Simulation summary

With rev-vdW-DF2, we obtain for SnSrO2 in P4mm, no. 99 (remark: doubtful: the cell is unstable against strain in DFT) a second-order elastic constant C11 of 82.86 GPa, a second-order elastic constant C12 of 105.6 GPa, a second-order elastic constant C13 of 41.95 GPa, a second-order elastic constant C33 of 31.93 GPa and a second-order elastic constant C44 of 27.56 GPa.

With MACE-MPA-0 (machine-learned potential), we obtain for InCdPdEu in F-43m, no. 216 a second-order elastic constant C11 of 54.70 GPa, a second-order elastic constant C12 of 47.27 GPa and a second-order elastic constant C44 of -8.46 GPa.

With PET-OMAD-S (machine-learned potential), we obtain for β-Sn3N4 a second-order elastic constant C11 of 151.2 GPa, a second-order elastic constant C12 of 108.9 GPa, a second-order elastic constant C13 of 68.73 GPa, a second-order elastic constant C33 of 238.0 GPa and a second-order elastic constant C44 of -15.64 GPa.

With PET-MAD-S 1.6 (machine-learned potential), we obtain for ZnTlMg2 in F-43m, no. 216 a second-order elastic constant C11 of 21.88 GPa, a second-order elastic constant C12 of 48.88 GPa and a second-order elastic constant C44 of 0.29 GPa.

With DFT-PBEsol, we obtain for fcc W (remark: doubtful: the cell is unstable against strain in DFT) a second-order elastic constant C11 of 72.47 GPa, a second-order elastic constant C12 of 420.8 GPa and a second-order elastic constant C44 of -139.2 GPa.

With MACE-MPA-0 (machine-learned potential), we obtain for MnCdIn2Cl6 in R3, no. 146 (remark: doubtful: it relaxed to a cell whose proportions differ from the given one's by over 8%) a second-order elastic constant C11 of 22.24 GPa, a second-order elastic constant C12 of 10.11 GPa, a second-order elastic constant C13 of 6.78 GPa, a second-order elastic constant C33 of 17.36 GPa and a second-order elastic constant C44 of -0.74 GPa.

With SevenNet-l3i5 (machine-learned potential), we obtain for Na4BaCS in P-6m2 a second-order elastic constant C11 of 1.56 GPa, a second-order elastic constant C12 of 54.35 GPa, a second-order elastic constant C13 of 7.25 GPa, a second-order elastic constant C33 of 48.85 GPa and a second-order elastic constant C44 of -40.56 GPa.

With SevenNet-0 (machine-learned potential), we obtain for Al2GaBN4 in P3m1, no. 156 a second-order elastic constant C11 of 234.2 GPa, a second-order elastic constant C12 of 259.3 GPa, a second-order elastic constant C13 of 124.6 GPa, a second-order elastic constant C33 of 456.6 GPa and a second-order elastic constant C44 of 77.29 GPa.

Calculations on AuNbSr2O6 in Fm-3m, no. 225 with MACE-MPA-0 (machine-learned potential) yield a second-order elastic constant C11 of -177.3 GPa, a second-order elastic constant C12 of 269.6 GPa and a second-order elastic constant C44 of 41.20 GPa.

Calculations on Pt2P in Fm-3m, no. 225 with DFT-PBEsol (remark: doubtful: the cell is unstable against strain in DFT) yield a second-order elastic constant C11 of 115.3 GPa, a second-order elastic constant C12 of 268.4 GPa and a second-order elastic constant C44 of 36.25 GPa.

With MACE-MPA-0 (machine-learned potential), we obtain for PbMg5Se6 in P3m1 a second-order elastic constant C11 of 63.02 GPa, a second-order elastic constant C12 of 34.86 GPa, a second-order elastic constant C13 of 28.91 GPa, a second-order elastic constant C33 of 67.53 GPa and a second-order elastic constant C44 of -16.28 GPa.

With DFT-PBEsol, we obtain for ScLaO3 in P3m1, no. 156 (remark: doubtful: the cell is unstable against strain in DFT) a second-order elastic constant C11 of 201.9 GPa, a second-order elastic constant C12 of 157.3 GPa, a second-order elastic constant C13 of 83.57 GPa, a second-order elastic constant C33 of 142.3 GPa and a second-order elastic constant C44 of 66.85 GPa.

Calculations on HgTiNSb in P3m1 with PET-MAD-S 1.6 (machine-learned potential) (remark: doubtful: it relaxed to a cell whose proportions differ from the given one's by over 8%) yield a second-order elastic constant C11 of 49.09 GPa, a second-order elastic constant C12 of 27.30 GPa, a second-order elastic constant C13 of 44.76 GPa, a second-order elastic constant C33 of 78.89 GPa and a second-order elastic constant C44 of -5.77 GPa.

With SevenNet-l3i5 (machine-learned potential), we obtain for CsCl-type AlPd a second-order elastic constant C11 of 147.6 GPa, a second-order elastic constant C12 of 158.7 GPa and a second-order elastic constant C44 of 38.62 GPa.

Calculations on GaBePt2 in Fm-3m, no. 225 with SevenNet-0 (machine-learned potential) (remark: doubtful: the cell is unstable against strain in DFT) yield a second-order elastic constant C11 of 103.7 GPa, a second-order elastic constant C12 of 168.4 GPa and a second-order elastic constant C44 of -328.6 GPa.

With DFT-PBE, we obtain for PbS in P63mc, no. 186 a second-order elastic constant C11 of 52.65 GPa, a second-order elastic constant C12 of 53.96 GPa, a second-order elastic constant C13 of 14.36 GPa, a second-order elastic constant C33 of 91.78 GPa and a second-order elastic constant C44 of 13.89 GPa.

Calculations on GeSiN2 in R3m with PET-MAD-S 1.6+D3(BJ) (machine-learned potential) (remark: doubtful: the cell is unstable against strain in DFT) yield a second-order elastic constant C11 of 346.4 GPa, a second-order elastic constant C12 of 102.9 GPa, a second-order elastic constant C13 of -4.13 GPa, a second-order elastic constant C33 of 22.68 GPa and a second-order elastic constant C44 of -3.64 GPa.

Calculations on ScBN2 in P3m1 with DFT-PBE (remark: doubtful: the cell is unstable against strain in DFT) yield a second-order elastic constant C11 of -17640 GPa, a second-order elastic constant C12 of 17930 GPa, a second-order elastic constant C13 of 140.1 GPa, a second-order elastic constant C33 of 392.4 GPa and a second-order elastic constant C44 of -1730 GPa.

Calculations on Ga2LaN3 in P-3m1, no. 164 with PET-OMat-S (machine-learned potential) yield a second-order elastic constant C11 of 200.8 GPa, a second-order elastic constant C12 of 106.8 GPa, a second-order elastic constant C13 of 77.36 GPa, a second-order elastic constant C33 of 306.2 GPa and a second-order elastic constant C44 of 49.31 GPa.

Measurements on Pt (Fm-3m) find a C11 of 346.7 GPa (single crystal, 300 K). Calculations on Pt in Fm-3m with DFT-PBE (remark: doubtful) yield a second-order elastic constant C11 of 307.9 GPa.

Calculations on Na2O in Pn-3m, no. 224 with DFT (LDA) yield a second-order elastic constant C11 of 30.09 GPa, a second-order elastic constant C12 of 37.09 GPa and a second-order elastic constant C44 of 13.06 GPa.

Calculations on TiSiCSn in P3m1, no. 156 with PET-OMat-S (machine-learned potential) yield a second-order elastic constant C11 of 106.9 GPa, a second-order elastic constant C12 of 48.38 GPa, a second-order elastic constant C13 of 61.51 GPa, a second-order elastic constant C33 of 239.9 GPa and a second-order elastic constant C44 of -83.84 GPa.

With PET-MAD-S 1.6 (machine-learned potential), we obtain for SbTaC2 in P3m1, no. 156 a second-order elastic constant C11 of 214.4 GPa, a second-order elastic constant C12 of 134.3 GPa, a second-order elastic constant C13 of 7.67 GPa, a second-order elastic constant C33 of 49.69 GPa and a second-order elastic constant C44 of -27.51 GPa.

With PET-OMat-S (machine-learned potential), we obtain for Pt6PbSi2 in P-6 a second-order elastic constant C11 of 152.2 GPa, a second-order elastic constant C12 of 177.1 GPa, a second-order elastic constant C13 of 136.1 GPa, a second-order elastic constant C33 of 197.5 GPa and a second-order elastic constant C44 of 25.43 GPa.